DFT results

1. barium trimolybdate (space group P2_1/c), substitutional Sb impurity at the Mo site (Sb_Mo): r2SCAN, against HSE06's band edges depth of the donor charge transition level from the CBM 2.49 eV, acceptor transition level relative to the valence band maximum 1.66 eV, deepest defect energy level (above the VBM or below the CBM, whichever is closer) 1.66 eV
2. Na2CuF4 (space group P2_1/c): HSE06 calculated minimum direct band gap 4.99 eV, volumetric mass density 3.55 g/cm3, energy above the lowest-energy combination of other phases -18 meV per atom